Calculated properties

compound; space group; case; method; remark; result
a-In–Ga–Zn–O with cation ratio In:Ga:Zn = 5:1:6; -; "Ga atom (bonded to 5 O; 2.95 Å from the defect) at interstitial H (charge -1; as H on metal; nearest metals In at 1.8 Å, Ga at 2.2 Å, Zn at 2.6 Å, Zn at 2.7 Å and Ga at 2.9 Å)"; r2SCAN; "not checked against measurements; a learned potential made the glass; usually not the lowest form at this charge; without the cell's charged background, about 0.2 eV higher per unit of positive charge; with the core hole its sign may differ"; "initial-state Ga 1s binding-energy shift (relative to its element's mean in the defect-free film) -0.38 eV; initial-state Ga 1s binding-energy shift (relative to the same atom without the defect) -0.05 eV"
ZnO (P63mc) with Ce on 2.08% of the Zn sites (8.8×10²⁰ cm⁻³); -; periodic array of neutral dopants, at the undoped r2SCAN lattice, site symmetry m, no spin-orbit coupling; LAK on r²SCAN geometries; "the same calculation in HSE06 missed its lab check; another form is close in energy, and other methods may prefer it; the relaxation didn't fully converge"; "optical effective mass along c (undoped host with as many electrons in rigid bands) 0.427 m_e; optical effective mass perpendicular to c (undoped host with as many electrons in rigid bands) 0.443 m_e"
hydroxylated α-Al₂O₃(11̄02) slab bearing 4.1 terminal and 4.1 bridged OH per square nanometer of surface; -; "band of the bend of OH bonded to three Al (the highest in wavenumber of 4 such; 2 modes per cell) at the reacting site after the step O-H* + SiMe3(NMe2) → O-SiMe3* + HNMe2, A_cell = 1.2 nm²"; r²SCAN+rVV10; "such values missed their lab check in r2SCAN+rVV10; the product may have lower forms"; "harmonic wavenumber of the band's lowest mode 1222 cm-1; harmonic wavenumber of the band's highest mode 1236 cm-1"
zircon (ZrSiO₄); -; H–La defect pair (Hᵢ–La_Zr), charge +2, spin 1, about C1 symmetry, nucleus: H with 1 O at 0.99 Å and 1 La at 2.67 Å, part of the defect, 6.53 Å from the atom with the most spin; r²SCAN on HSE06 geometries; the defect's images may have set the spin's place; "isotropic ¹H hyperfine coupling a -0.05 MHz; axial ¹H hyperfine coupling b (A∥ = a + 2b) 0.20 MHz; net spin on the atom (in its Voronoi cell) 0.000 electrons"
adsorbed CH₃CH(CH₃)NC(CH₂)NC(CH₃)CH₃ on the Al/Cu-terminated (001) facet of the η2 phase of CuAl (lattice parameters a > c > b); -; -; optB88-vdW//rev-vdW-DF2; the same calculation in rev-vdW-DF2 missed its lab check; formation energy (against CH4(g), NH3(g) and H2(g)) 5.57 eV
amorphous In-Zn oxide (In:Zn = 5:1); -; "O atom (bonded to 4 In; 3.38 Å from the defect) (the higher in coupling of 2 such) at interstitial H (charge +1; as a hydroxyl; nearest metals Zn at 2.4 Å, In at 2.6 Å, In at 2.7 Å, In at 3.0 Å and In at 3.1 Å)"; LAK on r²SCAN geometries; "such values missed their lab check; a learned potential made the glass; the sign means little, as η is near 1"; quadrupole coupling C_Q of ¹⁷O 1.65 MHz
interstitial H near the interface of SiO2 on Si(111); -; 3.4 Å into the amorphous SiO2 from interface 1, bonded to 1 O at charge +1, bonded to 1 Si at charge -1, Fermi level at the VBM of Si, against H2 molecules; r2SCAN; "one site in one model; not checked against measurements"; formation energy (charge +1) 0.79 eV
O_i in a-In-Ga-O (In:Ga = 1:5); -; site whose q = 0 relaxed structure is a peroxide, Ga–O distances 1.97 and 2.01 Å to one O and 1.92 and 2.02 Å to its partner, n-type limit with E_F at the CBM, ½O₂ reservoir; HSE06 (relaxed in HSE06); "a learned potential made the glass; not checked against measurements, and a related check on crystals missed; one site in one model; a lower form of another sort isn't counted"; formation energy (charge -1) 0.36 eV
monoclinic ZrO2; P21/c; F on O's site next to Ga on Zr's site, charge -2, on the O site with 3 Zr at 2.05 to 2.16 Å; r2SCAN; such values missed their lab check, which had only other elements; "initial-state Zr 3d binding-energy shift from the perfect crystal (one atom 2.8 Å from the defect's centre) -0.22 eV; initial-state Zr 3d binding-energy shift from the perfect crystal (one atom 3.1 Å from the defect's centre) -0.15 eV; initial-state Zr 3d binding-energy shift from the perfect crystal (one atom 3.3 Å from the defect's centre) -0.55 eV; initial-state Zr 3d binding-energy shift from the perfect crystal (one atom 3.5 Å from the defect's centre) -0.59 eV; initial-state Zr 3d binding-energy shift from the perfect crystal (one atom 4.0 Å from the defect's centre) -0.50 eV"
gaseous SnClI; -; name: chloroiodotin; binary-encounter-Bethe (BEB) theory on G0W0 levels//ωB97X-D3(BJ); this method missed its lab check; peak total electron-impact ionization cross section 13.7 Å²
CoCp(CO)2 adsorbed on a free monolayer of WS2; -; intact molecule, surface coverage 0.72 nm^-2; r²SCAN+rVV10; not checked against measurements; adsorption energy (negative if bound) -0.53 eV
gas-phase dissociation SePhCl → SePh + Cl; -; -; B2GP-PLYP-D3(BJ)//ωB97X-D3(BJ); not checked against measurements; bond dissociation energy at 0 K 2.48 eV
MgO; Fm-3m; vacancy of O, net spin 0 μB at charge +2 and 1 μB at charge +1; r2SCAN; such barriers missed their lab check, and real ones can be far lower; "classical capture barrier from the configuration-coordinate curves (electron capture at charge +2) 1.56 eV; Marcus capture barrier (electron capture at charge +2) 1.54 eV; classical capture barrier from the configuration-coordinate curves (hole capture at charge +1) 0.08 eV; Marcus capture barrier (hole capture at charge +1) 0.07 eV"
Ru(0001) with hcp-site O at one-quarter-monolayer coverage in a (2×2) arrangement; -; band of the rock of CH3 bonded to O (2 modes per cell) at the reacting site after the step MeOH → OMe* + H* (MeOH dissociates at a bond to H), A_cell = 1.0 nm²; r²SCAN+rVV10; "not checked against measurements; the product may have lower forms"; infrared intensity (per cell, field normal to the surface) 0.1 km/mol
amorphous In-Ga-Zn oxide (In:Ga:Zn = 1:3:2); -; "Ga atom (neighbours O at 1.82, 1.84 and 1.86 Å; H at 1.60 Å; nearest metal Zn at 2.99 Å; 1.6 Å from the defect) at an O vacancy with one H 2.2 Å away (charge -1; as H on metal; the missing O was bonded to 3 Ga; the metals nearest to the vacant site are Ga at 1.6 Å, Ga at 1.6 Å, Ga at 2.5 Å, Ga at 3.2 Å and Ga at 3.3 Å)"; LAK ΔSCF on r²SCAN geometries; "not checked against measurements; a learned potential made the glass; metals trap two of the electrons, and in HSE06 such forms are almost never as stable as charge +1; without the cell's charged background, about 0.2 eV higher per unit of positive charge"; core-level Ga 2p binding-energy shift (relative to its element's mean in the defect-free film) -0.33 eV
quartz (silicon dioxide); No. 154; F–Al defect pair (Fᵢ–Al_Si), total magnetic moment 1 μB for q = +1 and 0 μB for q = 0; DD-r²SCAN; "the same atoms are lower as another defect; the carrier changes its orbital on the way; such barriers missed their lab check, and real ones can be far lower"; Marcus capture barrier (hole capture at charge 0) 0.00 eV
zinc-blende Si₀.₅Ge₀.₅; No. 216; Ag replacing Si (Ag_Si), an ordered alloy, charge -2, spin 1/2, about C1 symmetry, nucleus: Si with 4 Ge at 2.39 to 2.41 Å, 6.06 Å from the atom with the most spin; HSE06; the isotropic part lacks core polarization; "isotropic ²⁹Si hyperfine coupling a -20.3 MHz; axial ²⁹Si hyperfine coupling b (A∥ = a + 2b) -3.20 MHz"
zirconium mononitride; No. 225; oxygen trapped by the zirconium vacancy; r²SCAN+rVV10 on rescaled r²SCAN geometries; "not checked against measurements; a site further from the vacancy may bind it more"; "log10 of the vacancies per host atom needed to trap half of the O (100 °C) -2.3; log10 of the vacancies per host atom needed to trap half of the O (400 °C) -1.7; log10 of the vacancies per host atom needed to trap half of the O (800 °C) -1.5"
carbon in-diffusion at the stepped Rh(211) surface; -; 1.4 C atoms/nm², from the lowest-energy site within 2.15 Å below the surface to the lowest-energy site at a depth of 2.15–4.3 Å; rev-vdW-DF2 + harmonic transition-state theory; this method missed its lab check; "log10 of the rate constant in s⁻¹ (200 °C) -9.1; log10 of the rate constant in s⁻¹ (300 °C) -5.3; log10 of the rate constant in s⁻¹ (400 °C) -2.6"
amorphous In-Ga oxide (In:Ga = 1:1); -; "Ga atom (bonded to 4 O; 3.04 Å from the defect) at an O vacancy holding two H (charge 0; as two H on metals; the missing O was bonded to 3 In and 1 Ga; nearest metals In at 1.9 Å, In at 2.1 Å, Ga at 2.4 Å, In at 2.5 Å and In at 3.9 Å)"; HSE06 on r²SCAN geometries; "such values missed their lab check; a learned potential made the glass"; quadrupole coupling C_Q of ⁷¹Ga -28.9 MHz
wurtzite AlN; P63mc; O on N's site next to Si on Al's site, charge -1, spin 1/2, about Cs symmetry, nucleus: Al with 4 N at 1.88 to 1.90 Å, 3.26 Å from the atom with the most spin, mean of 2 alike; HSE06; the isotropic part lacks core polarization; "isotropic ²⁷Al hyperfine coupling a 24.1 MHz; axial ²⁷Al hyperfine coupling b (A∥ = a + 2b) 1.69 MHz"
3C-silicon carbide; No. 216; Mg replacing Si (Mg_Si), 3C polytype, charge +1, spin 3/2, about Td symmetry, nucleus: C with 3 Si at 1.86 Å and 1 Mg at 2.13 Å, with the most spin, mean of 4 alike; HSE06; -; "isotropic ¹³C hyperfine coupling a 12.8 MHz; axial ¹³C hyperfine coupling b (A∥ = a + 2b) 14.8 MHz; net spin on the atom (in its Voronoi cell) 0.476 electrons; net s spin on the atom (in its PAW sphere) 0.014 electrons; net p spin on the atom (in its PAW sphere) 0.261 electrons"
argutite (germanium oxide); -; Cd replacing Ge (Cd_Ge), charge -1, spin 1/2, about D2h symmetry, nucleus: Cd with 6 O at 2.07 to 2.11 Å, part of the defect and with the most spin; HSE06; the isotropic part lacks core polarization; "isotropic ¹¹¹Cd hyperfine coupling a 450 MHz; axial ¹¹¹Cd hyperfine coupling b (A∥ = a + 2b) 92.7 MHz"
gaseous NbCl5(NMe3); -; name: pentachloro(trimethylamine)niobium; binary-encounter-Bethe (BEB) theory on G0W0 levels//ωB97X-D3(BJ); not checked against measurements; "electron-impact ionization rate coefficient (Maxwellian electrons, kT = 2 eV) 6.6e-16 m³/s; electron-impact ionization rate coefficient (Maxwellian electrons, kT = 3 eV) 6.3e-15 m³/s; electron-impact ionization rate coefficient (Maxwellian electrons, kT = 5 eV) 4.4e-14 m³/s; electron-impact ionization rate coefficient (Maxwellian electrons, kT = 10 eV) 2.4e-13 m³/s"